monoclinic ordered Cs0.5Rb2.5Au2I [C2, #5] was studied in MACE-MPA-0 (machine-learned potential), where its volume per atom equals 46.8 Å3/atom.

Within LAK, CaRhO6Cl [P312] is found to have a calculated minimum direct energy gap of 1.694 eV.

orthorhombic C4CaY [Cmmm, #65] (+3% uniaxial strain along [001]) was studied in DFT-LDA, where its calculated electronic band gap equals 0.00 eV.

Within DFT (PBEsol), Al2C [P-3m1] (on the lattice of Al2B) is found to have a calculated electronic band gap of 0.00 eV.